revTPSS run on Y6Sb3AsSe2 (C2, monoclinic) (remark: doubtful: it includes the strain energy of another functional's geometry) finished: enthalpy of mixing ΔH_mix from the Immm end members Y3Sb2Se and Y3As2Se = 9.145 meV/atom